Calculated properties

Formula & Symmetry & Method & Result \\
\hline
parkerite-type Ni$_{3}$Bi$_{2}$S$_{2}$ & - & r2SCAN meta-GGA & average Bader volume per Ni atom 12.3 Å^3; average Bader volume per Bi atom 24.9 Å^3; average Bader volume per S atom 21.1 Å^3 \\
FeRh$_{4}$ZnGa$_{2}$ & P4/mmm, #123 & r2SCAN meta-GGA & average Bader volume per Fe atom 9.9 Å^3; average Bader volume per Rh atom 16.2 Å^3; average Bader volume per Zn atom 10.2 Å^3; average Bader volume per Ga atom 10.9 Å^3 \\
C$_{12}$H$_{11}$Br$_{2}$NO$_{2}$ & P-1, #2 & r²SCAN+rVV10 & average Bader volume per C atom 8.8 Å^3; average Bader volume per H atom 6.2 Å^3; average Bader volume per O atom 16.6 Å^3; average Bader volume per N atom 12.8 Å^3; average Bader volume per Br atom 34.2 Å^3 \\
LiZnF$_{3}$ & R3c, #161 & r2SCAN meta-GGA & average Bader volume per Li atom 2.9 Å^3; average Bader volume per Zn atom 8.6 Å^3; average Bader volume per F atom 13.2 Å^3 \\
Fe3Rh12Ga & P4/mmm & r2SCAN meta-GGA & average Bader volume per Fe atom 9.8 Å^3; average Bader volume per Rh atom 14.7 Å^3; average Bader volume per Ga atom 10.8 Å^3 \\
HgPdTeO$_{6}$ & P-31c, #163 & r2SCAN meta-GGA & average Bader volume per Hg atom 17.9 Å^3; average Bader volume per Pd atom 11.0 Å^3; average Bader volume per Te atom 8.8 Å^3; average Bader volume per O atom 13.0 Å^3 \\
SiTe$_{2}$ & P2$_{1}$/c, #14 & r²SCAN+rVV10 & average Bader volume per Si atom 16.0 Å^3; average Bader volume per Te atom 42.5 Å^3 \\
V$_{3}$MoAl & P-1, #2 & r2SCAN meta-GGA & average Bader volume per V atom 12.6 Å^3; average Bader volume per Mo atom 18.0 Å^3; average Bader volume per Al atom 14.6 Å^3 \\
Pd$_{3}$Au$_{2}$In$_{4}$ & C2/m, #12 & r2SCAN meta-GGA & average Bader volume per Pd atom 18.3 Å^3; average Bader volume per Au atom 21.0 Å^3; average Bader volume per In atom 17.9 Å^3 \\
α-K$_{2}$TaF$_{7}$ & - & r2SCAN meta-GGA & average Bader volume per K atom 18.8 Å^3; average Bader volume per Ta atom 8.6 Å^3; average Bader volume per F atom 15.3 Å^3 \\
TbRhSb & Pnma, #62 & r2SCAN meta-GGA & average Bader volume per Tb atom 17.2 Å^3; average Bader volume per Rh atom 22.3 Å^3; average Bader volume per Sb atom 24.3 Å^3 \\
Li6FeV3(PO4)6 & P1 & r²SCAN+U & average Bader volume per Li atom 3.5 Å^3; average Bader volume per Fe atom 7.6 Å^3; average Bader volume per V atom 8.0 Å^3; average Bader volume per P atom 2.8 Å^3; average Bader volume per O atom 15.6 Å^3 \\